Simulation summary

trigonal magnesium aluminum tin oxide MgAl$_2$SnO$_6$ (P$\bar{3}$m1), at 1.5 GPa; rev-vdW-DF2; reflectance at 589 nm: 9.372 %; refractive index at 589 nm: 1.870; extinction coefficient at 589 nm: 0.131; refractive index at 193 nm: 2.117; extinction coefficient at 193 nm: 0.329
orthorhombic Zr$_4$Ti$_2$BSb$_2$ (Amm2), (100) plane strained biaxially by +1%; DFT-r2SCAN; density of states within about 0.2 eV of the Fermi level: 0.379 states/eV per atom; energy relative to the unstrained cell: 2.715 meV/atom; mean in-plane stress, positive in tension: 2.152 GPa
Hf3Pt2CoAl3 (P-62m); DFT-PBEsol; density of states within about 0.2 eV of the Fermi level: 0.532 states/eV per atom
cubic barium titanium tin oxide Ba$_2$TiSnO$_6$ (Fm$\bar{3}$m), (001) plane strained biaxially by -1.5%; B3LYP; calculated smallest direct gap: 5.140 eV